{"formula": "rhombohedral VRu4Ga3", "sg": "R-3m", "xc": "r2SCAN", "volume [Å^3/atom]": 13.4}